Calculated properties

Within r²SCAN+U+rVV10, monoclinic CsCrCl3 [C2/c] is found to have a conduction-band effective mass along b of 2.9 mₑ and an electron effective mass along a of 6.8 mₑ.
C9H10N3O9Sm [P-1] was studied in r²SCAN+rVV10, where its conduction-band effective mass at 20° from [110] equals 4.5 mₑ, its conduction-band effective mass at 20° from [10−1] equals 6.8 mₑ and its conduction-band effective mass at 16° from [1−11] equals 22 mₑ.